Simulation summary

formula & space group & case & method & remark & isotropic ²⁷Al hyperfine coupling a [MHz] & axial ²⁷Al hyperfine coupling b (A∥ = a + 2b) [MHz] \\
\hline
wurtzite AlN & P6$_3$mc, #186 & nickel dopant on an aluminum site, charge -1, spin 1, about Cs symmetry, nucleus: Al with 4 N at 1.86 to 1.90 Å, 3.04 Å from the atom with the most spin & r²SCAN on HSE06 geometries & the isotropic part lacks core polarization & 3.48 & 0.69 \\